{"compound": "the reaction Al(CH3)Cl2* → AlCl2* + CH3* on Mo(111)", "method": "harmonic transition-state theory on optB88-vdW//rev-vdW-DF2", "remark": "the same calculation in rev-vdW-DF2 missed its lab check on barriers", "base-10 logarithm of the forward reaction rate constant in s⁻¹ at 200 °C": 6.4, "base-10 logarithm of the forward reaction rate constant in s⁻¹ at 300 °C": 7.5, "base-10 logarithm of the forward reaction rate constant in s⁻¹ at 400 °C": 8.2, "log10 kb (s⁻¹ per site, unit coverages) at 300 °C": 8.2, "reactive sticking coefficient at 300 °C (log10)": 0.0}
{"compound": "reaction Ru(chd)(CO)3* → Ru(cyclo[CH2CHCHCHCHCH])(CO)3* + H* on Ru(0001) precovered with 7.5 H per nm²", "system": "1.59 nm² cell, chd: 1,3-cyclohexadiene", "method": "harmonic transition-state theory on rev-vdW-DF2", "remark": "this method missed its lab check on clean surfaces' barriers; may be too fast, as any rise to the separated fragments isn't counted", "base-10 logarithm of the forward reaction rate constant in s⁻¹ at 200 °C": 9.6, "base-10 logarithm of the forward reaction rate constant in s⁻¹ at 300 °C": 10.5, "base-10 logarithm of the forward reaction rate constant in s⁻¹ at 400 °C": 11.1, "log10 of the reactive sticking coefficient at 300 °C, neglecting site blocking by the layer": 0.0}